First-principles data

- NH3(a) → NH2(a) + H(a) step on the C49-TiSi2(021) slab terminated by Si (bulk cell with a < c < b): rev-vdW-DF2 length of the breaking N-H bond in the transition state 1.33 Å, absolute value of the transition-state imaginary frequency, frozen slab 1185 1/cm, net adsorbate charge at the transition state from Bader analysis -0.40 e, ZPE correction to the forward barrier -0.17 eV
- NHNH* dissociation to NHN* + H* at the (111) surface of iridium: rev-vdW-DF2 length of the breaking N-H bond in the transition state 1.34 Å, absolute value of the transition-state imaginary frequency, frozen slab 1093 1/cm, net adsorbate charge at the transition state from Bader analysis -0.31 e, ZPE correction to the forward barrier -0.18 eV
- the reaction HN(CH3)2* → N(CH3)2* + H* on Mo(321): rev-vdW-DF2 length of the breaking N-H bond in the transition state 1.37 Å, absolute value of the transition-state imaginary frequency, frozen slab 1215 1/cm, net adsorbate charge at the transition state from Bader analysis -0.30 e, ZPE correction to the forward barrier -0.19 eV
- reaction Mo(N(CH3)2)3(NH2)* → Mo(HN(CH3)2)(N(CH3)2)2(NH)* on Mo/N-terminated β-Mo2N(001): rev-vdW-DF2 length of the breaking N-H bond in the transition state 1.33 Å, N-H bond length in the transition state (forming bond) 1.27 Å, absolute value of the transition-state imaginary frequency, frozen slab 1360 1/cm, net adsorbate charge at the transition state from Bader analysis -0.86 e, ZPE correction to the forward barrier -0.15 eV
- process Hf(NH3)Cl4(a) → Hf(HCl)(NH2)Cl3(a) at the Hf/N-terminated HfN(100) surface: rev-vdW-DF2 (remark: the program warned about an electronic state) length of the breaking N-H bond in the transition state 2.12 Å, Cl-H bond length in the transition state (forming bond) 1.32 Å, absolute value of the transition-state imaginary frequency, frozen slab 68 1/cm, net adsorbate charge at the transition state from Bader analysis -0.86 e, ZPE correction to the forward barrier -0.16 eV
- the reaction CH3NH* → CH3N* + H* on Ru(0001): rev-vdW-DF2 length of the breaking N-H bond in the transition state 1.35 Å, absolute value of the transition-state imaginary frequency, frozen slab 1011 1/cm, net adsorbate charge at the transition state from Bader analysis -0.43 e, ZPE correction to the forward barrier -0.16 eV
- reaction Ta(N(CH3)2)(NH2)* → Ta(HN(CH3)2)(NH)* on N-terminated ε-TaN(10-11): rev-vdW-DF2 length of the breaking N-H bond in the transition state 1.33 Å, N-H bond length in the transition state (forming bond) 1.36 Å, absolute value of the transition-state imaginary frequency, frozen slab 1401 1/cm, net adsorbate charge at the transition state from Bader analysis 0.26 e, ZPE correction to the forward barrier -0.13 eV
- dissociation of adsorbed (CH3)3CNH2 into (CH3)3CNH* and H* on Al-terminated Al3Ta(110): rev-vdW-DF2 length of the breaking N-H bond in the transition state 1.53 Å, absolute value of the transition-state imaginary frequency, frozen slab 1295 1/cm, net adsorbate charge at the transition state from Bader analysis -0.91 e, ZPE correction to the forward barrier -0.24 eV
- NH2* → NH* + H* on N-precovered, Si-terminated tetragonal MoSi2(112) (9.7 N/nm²), 1.24 nm² cell: rev-vdW-DF2 (remark: the layer has a lower arrangement that the search missed; the barrier may be too high, as the path starts above the reactants' lowest state; the surface itself rearranges; may include a further rebuilding of the surface; the barrier may be too low, as DFT didn't follow the whole path) length of the breaking N-H bond in the transition state 1.57 Å, absolute value of the transition-state imaginary frequency, frozen slab 485 1/cm, net adsorbate charge at the transition state from Bader analysis -1.52 e, ZPE correction to the forward barrier -0.14 eV
- NH2* → NH* + H* on Al/Ir-terminated IrAl(110): rev-vdW-DF2 length of the breaking N-H bond in the transition state 1.33 Å, absolute value of the transition-state imaginary frequency, frozen slab 1377 1/cm, net adsorbate charge at the transition state from Bader analysis -0.97 e, ZPE correction to the forward barrier -0.22 eV
- reaction NH3* + F* → NH2* + HF* on Rh(111) precovered with 6.0 N per nm², 1.01 nm² cell: rev-vdW-DF2 (remark: the layer has a lower arrangement that the search missed) length of the breaking N-H bond in the transition state 1.73 Å, H-F bond length in the transition state (forming bond) 0.98 Å, absolute value of the transition-state imaginary frequency, frozen slab 262 1/cm, net adsorbate charge at the transition state from Bader analysis -0.31 e, ZPE correction to the forward barrier -0.10 eV
- the reaction CH2NH* → CH2N* + H* on Ni/Si-terminated NiSi(111): rev-vdW-DF2 length of the breaking N-H bond in the transition state 1.44 Å, absolute value of the transition-state imaginary frequency, frozen slab 1487 1/cm, net adsorbate charge at the transition state from Bader analysis -1.67 e, ZPE correction to the forward barrier -0.22 eV
- the reaction CH3NH* → CH3N* + H* on N/Ti-terminated TiN(100): rev-vdW-DF2 length of the breaking N-H bond in the transition state 1.47 Å, absolute value of the transition-state imaginary frequency, frozen slab 1250 1/cm, net adsorbate charge at the transition state from Bader analysis -0.43 e, ZPE correction to the forward barrier -0.13 eV
- reaction NH3* + F* → NH2* + HF* on Si-terminated CoSi2(111): rev-vdW-DF2 length of the breaking N-H bond in the transition state 1.80 Å, H-F bond length in the transition state (forming bond) 0.96 Å, absolute value of the transition-state imaginary frequency, frozen slab 94 1/cm, net adsorbate charge at the transition state from Bader analysis -0.74 e, ZPE correction to the forward barrier -0.09 eV
- CNH2* → CNH* + H* on Al/Co-terminated CoAl(110): rev-vdW-DF2 length of the breaking N-H bond in the transition state 1.40 Å, absolute value of the transition-state imaginary frequency, frozen slab 1204 1/cm, net adsorbate charge at the transition state from Bader analysis -0.76 e, ZPE correction to the forward barrier -0.20 eV
- dissociation of adsorbed CH2NH2 into CH2NH* and H* on Al-terminated RuAl(100): rev-vdW-DF2 length of the breaking N-H bond in the transition state 1.47 Å, absolute value of the transition-state imaginary frequency, frozen slab 1254 1/cm, net adsorbate charge at the transition state from Bader analysis -1.37 e, ZPE correction to the forward barrier -0.22 eV
- reaction NH* + O* → OH* + N* on Sc/Si-terminated ScSi(010) (axes c < a < b): rev-vdW-DF2 length of the breaking N-H bond in the transition state 1.35 Å, H-O bond length in the transition state (forming bond) 1.22 Å, absolute value of the transition-state imaginary frequency, frozen slab 1373 1/cm, net adsorbate charge at the transition state from Bader analysis -2.59 e, ZPE correction to the forward barrier -0.11 eV